Simulation summary

Within r2SCAN+rVV10, CdGa2SiAs4 (I-42m) is found to have a hydrogenic donor ionization energy E_D of 4.6 meV, an orbit radius of a donor electron in the hydrogenic model of 111.3 Å and an effective static dielectric constant seen by a point charge of 13.9.
Within r2SCAN, Ba3In2O6 (I4/mmm, no. 139) is found to have a hydrogenic donor ionization energy E_D of 16.3 meV, an orbit radius of a donor electron in the hydrogenic model of 20.0 Å and an effective static dielectric constant seen by a point charge of 21.9.
ordered AlSb0.5As0.5 (P-4m2, no. 115) was studied in r2SCAN+rVV10, where its hydrogenic donor ionization energy E_D equals 44.7 meV, its orbit radius of a donor electron in the hydrogenic model equals 14.2 Å and its effective static dielectric constant seen by a point charge equals 11.0.
Within r2SCAN, Na3SeF (Pm-3m, no. 221) is found to have a hydrogenic donor ionization energy E_D of 50.82 meV, an orbit radius of a donor electron in the hydrogenic model of 13.6 Å and an effective static dielectric constant seen by a point charge of 10.8.
pseudocubic cadmium indium selenide was studied in r2SCAN+rVV10, where its hydrogenic donor ionization energy E_D equals 20.3 meV, its orbit radius of a donor electron in the hydrogenic model equals 34.3 Å and its effective static dielectric constant seen by a point charge equals 10.3.
CsRaBiTeO6 (P42/mmc, no. 131) was studied in r2SCAN, where its hydrogenic donor ionization energy E_D equals 3.46 meV, its orbit radius of a donor electron in the hydrogenic model equals 56.0 Å and its effective static dielectric constant seen by a point charge equals 37.6.
LiCa3YMg3SeS7 (R3m, no. 160) was studied in r2SCAN, where its hydrogenic donor ionization energy E_D equals 44.4 meV, its orbit radius of a donor electron in the hydrogenic model equals 11.0 Å and its effective static dielectric constant seen by a point charge equals 14.7.
Within r2SCAN, InS (Pbca) is found to have a hydrogenic donor ionization energy E_D of 62.5 meV, an orbit radius of a donor electron in the hydrogenic model of 9.3 Å and an effective static dielectric constant seen by a point charge of 12.6.
Mg2Hg7Se2S7 (Imm2, no. 44) was studied in r2SCAN+rVV10, where its hydrogenic donor ionization energy E_D equals 3.2 meV, its orbit radius of a donor electron in the hydrogenic model equals 127.8 Å and its effective static dielectric constant seen by a point charge equals 17.5.
Within r2SCAN, beta-gallium oxide is found to have a hydrogenic donor ionization energy E_D of 36.9 meV, an orbit radius of a donor electron in the hydrogenic model of 17.8 Å and an effective static dielectric constant seen by a point charge of 10.9.
Within r2SCAN, ordered In0.5Ga1.5GeS (Pc, no. 7) is found to have a hydrogenic donor ionization energy E_D of 5.0 meV, an orbit radius of a donor electron in the hydrogenic model of 95.5 Å and an effective static dielectric constant seen by a point charge of 15.1.
Within r2SCAN+rVV10, Ga2SbAs (I-42d) is found to have a hydrogenic donor ionization energy E_D of 2.4 meV, an orbit radius of a donor electron in the hydrogenic model of 197.1 Å and an effective static dielectric constant seen by a point charge of 15.1.
MgZn2Te3 (I-4m2) was studied in r2SCAN+rVV10, where its hydrogenic donor ionization energy E_D equals 23.9 meV, its orbit radius of a donor electron in the hydrogenic model equals 32.5 Å and its effective static dielectric constant seen by a point charge equals 9.3.
Within r2SCAN, La2LuGa4AlO12 (I41/acd, no. 142) is found to have a hydrogenic donor ionization energy E_D of 35.5 meV, an orbit radius of a donor electron in the hydrogenic model of 14.8 Å and an effective static dielectric constant seen by a point charge of 13.6.
Within r2SCAN, SrPb6Cu2Se2S6 (P1, no. 1) is found to have a hydrogenic donor ionization energy E_D of 0.4 meV, an orbit radius of a donor electron in the hydrogenic model of 160.4 Å and an effective static dielectric constant seen by a point charge of 102.8.
Within r2SCAN+rVV10, Cd4TeSe3 (P-43m) is found to have a hydrogenic donor ionization energy E_D of 12.3 meV, an orbit radius of a donor electron in the hydrogenic model of 57.4 Å and an effective static dielectric constant seen by a point charge of 10.2.
Within r2SCAN+rVV10, In2TeSe4 (I4/m, no. 87) is found to have a hydrogenic donor ionization energy E_D of 11.1 meV, an orbit radius of a donor electron in the hydrogenic model of 36.9 Å and an effective static dielectric constant seen by a point charge of 17.6.
bismuth oxide (P42/n, no. 86) was studied in r2SCAN, where its hydrogenic donor ionization energy E_D equals 3.7 meV, its orbit radius of a donor electron in the hydrogenic model equals 49.6 Å and its effective static dielectric constant seen by a point charge equals 39.4.
Ag2HgSiSe3S (Cm, no. 8) was studied in r2SCAN+rVV10, where its hydrogenic donor ionization energy E_D equals 14.1 meV, its orbit radius of a donor electron in the hydrogenic model equals 37.0 Å and its effective static dielectric constant seen by a point charge equals 14.0.
Within r2SCAN+rVV10, In6AsP5 (C222, no. 21) is found to have a hydrogenic donor ionization energy E_D of 5.4 meV, an orbit radius of a donor electron in the hydrogenic model of 103.3 Å and an effective static dielectric constant seen by a point charge of 12.9.
Within r2SCAN, CaMgS2 (Pmmn, no. 59) is found to have a hydrogenic donor ionization energy E_D of 36.3 meV, an orbit radius of a donor electron in the hydrogenic model of 11.5 Å and an effective static dielectric constant seen by a point charge of 17.5.
Within r2SCAN+rVV10, lead(II) oxide (Aem2, no. 39) is found to have a hydrogenic donor ionization energy E_D of 5.0 meV, an orbit radius of a donor electron in the hydrogenic model of 34.4 Å and an effective static dielectric constant seen by a point charge of 45.1.
ordered Hg0.4Zn0.6SnP2 (Fdd2, no. 43) was studied in r2SCAN+rVV10, where its hydrogenic donor ionization energy E_D equals 4.3 meV, its orbit radius of a donor electron in the hydrogenic model equals 114.8 Å and its effective static dielectric constant seen by a point charge equals 14.7.
Sr2TiGeO6 (P4/mmm) was studied in r2SCAN, where its hydrogenic donor ionization energy E_D equals 43.26 meV, its orbit radius of a donor electron in the hydrogenic model equals 3.3 Å and its effective static dielectric constant seen by a point charge equals 51.0.